Computed values

[r2SCAN] CaMg4Au2 (space group P42/mnm, #136), (211) surface plane: work function = 3.63 eV